Within r²SCAN, Pt₄Rh₄Ti (Cm) is found to have a colour CIELAB (L*) of 88, a colour CIELAB (a*) of 0.00, a colour CIELAB (b*) of 1 and a colour CIELAB (C*) of 1.

C14H13F2N3O2S (P-1) was studied in r2SCAN+rVV10, where its energy above hull equals 312 meV/atom, its cohesive energy equals 4.89 eV/atom and its density equals 1.63 g/cm³.

C₇H₅N₃O (P2₁/c) was studied in r2SCAN+rVV10, where its hole mass (at 16° from the normal to the ab plane) equals 2.2 m_e, its hole mass (at 16° from a) equals 9.2 m_e and its hole mass (along b) equals 12 m_e.

Within r²SCAN, Mg4RhGa (I4/mcm) is found to have a colour CIELAB (L*) of 86, a colour CIELAB (a*) of -2, a colour CIELAB (b*) of 11 and a colour CIELAB (C*) of 11.